Simulation summary

According to HISS, neutral Te_Se (site 2 of 2) in Cd4 S1 Se2 Te1 (Pma2, No. 28) (32-atom supercell) has a theoretical widest band gap in the vicinity of the Fermi level of 1.681 eV and a theoretical energy gap between occupied and unoccupied states of 1.681 eV.

According to r2SCAN+rVV10, an atomically thin sheet of Bi1 Cu1 P2 Se6 (R-3, No. 148) (1L) (remark: doubtful) has an ionization energy of 5.97 eV.